First-principles data

Compound; Symmetry; Theory; Interband ε2 (3 eV); Interband ε2 (5 eV)
SrCuAu4Al2; R-3m; r2SCAN meta-GGA; 6.9; 4.1
Sc3Zr2; C2/c; r2SCAN meta-GGA; 13; 5.8
CrCo₂Os; Cmcm, no. 63; r2SCAN meta-GGA; 27; 8.3
V₂Ni₃Pt₄; C2/m, no. 12; r2SCAN meta-GGA; 19; 6.5